DFT results

r2SCAN predicts that hexagonal Fe₂P has a rms displacement along one axis at 0 K (Fe) of 0.040 Å and a rms displacement along one axis at 0 K (P) of 0.044 Å.
r2SCAN gives stillwellite-type PrGeBO5 (space group P31) a rms displacement along one axis at 0 K (Pr) of 0.032 Å, a rms displacement along one axis at 0 K (Ge) of 0.034 Å, a rms displacement along one axis at 0 K (B) of 0.050 Å and a rms displacement along one axis at 0 K (O) of 0.057 Å.
r2SCAN predicts that Ti2PbC (space group P63/mmc) has a rms displacement along one axis at 0 K (Ti) of 0.040 Å, a rms displacement along one axis at 0 K (Pb) of 0.031 Å and a rms displacement along one axis at 0 K (C) of 0.053 Å.
r2SCAN gives Sr₆ScGa(BO₃)₆ (space group R3̄) a rms displacement along one axis at 0 K (Sr) of 0.040 Å, a rms displacement along one axis at 0 K (Sc) of 0.041 Å, a rms displacement along one axis at 0 K (Ga) of 0.036 Å, a rms displacement along one axis at 0 K (B) of 0.052 Å and a rms displacement along one axis at 0 K (O) of 0.058 Å.
r2SCAN gives PbErCuSe3 (space group Pnma) a rms displacement along one axis at 0 K (Pb) of 0.047 Å, a rms displacement along one axis at 0 K (Er) of 0.036 Å, a rms displacement along one axis at 0 K (Cu) of 0.054 Å and a rms displacement along one axis at 0 K (Se) of 0.043 Å.
r2SCAN predicts that Na₆Pb₃P₄S₁₆ (space group R3m) has a rms displacement along one axis at 0 K (Na) of 0.085 Å, a rms displacement along one axis at 0 K (Pb) of 0.043 Å, a rms displacement along one axis at 0 K (P) of 0.050 Å and a rms displacement along one axis at 0 K (S) of 0.060 Å.
r²SCAN+rVV10 gives K2CaMgSb2 (space group P-4m2) a rms displacement along one axis at 0 K (K) of 0.070 Å, a rms displacement along one axis at 0 K (Ca) of 0.052 Å, a rms displacement along one axis at 0 K (Mg) of 0.065 Å and a rms displacement along one axis at 0 K (Sb) of 0.043 Å.
r²SCAN+rVV10 gives Cs₂Te (space group Pnma) a rms displacement along one axis at 0 K (Cs) of 0.056 Å and a rms displacement along one axis at 0 K (Te) of 0.052 Å.